{"formula": "HgNiSe2", "sg": "P-3m1, trigonal", "xc": "r2SCAN+rVV10", "density [g/cc]": 8.18, "ΔE vs. competing phases [meV per atom]": 117, "E_coh [eV per atom]": 2.97}
{"formula": "Mo3GaC2", "sg": "P-6m2", "xc": "r²SCAN", "density [g/cc]": 8.73}
{"formula": "AgSbTe", "sg": "P21/c, monoclinic", "xc": "r2SCAN+rVV10", "magnetic moment per atom [μ_B/atom]": 0.00}
{"formula": "V8Mn12C5", "sg": "Pmmm", "case": "(001) surface", "xc": "r²SCAN", "γ_surf [J/m²]": 1.70}